Simulation summary

Crystal	Case	Method	Remark	Energy of reaction with all species adsorbed separately [eV]
surface reaction Al(CH$_3$)$_2$Cl* + TaI$_5$* ⟶ Al(CH$_3$)$_2$ClI* + TaI$_4$* on the Al-terminated Al$_3$Ta(110) slab	-	optB88-vdW//rev-vdW-DF2	this method puts whole depositions too far uphill	-1.08
the reaction Ru(dmpd)* → Ru(CH3C(CH)CHC(CH2)CH3)* + H* on Ru(10-15)	dmpd: 2,4-dimethylpentadienyl	rev-vdW-DF2	this method puts whole depositions too far uphill	-0.47